H-terminated Si(111) (one H per surface Si atom), reaction Si-H* + AlMe3 → Si-AlMe2* + CH4 (ligand exchange on a hydrogen-ended surface), slab area 1.15 nm² per cell by r2SCAN+rVV10 → length of the new Al-Si bond in the product 2.47 Å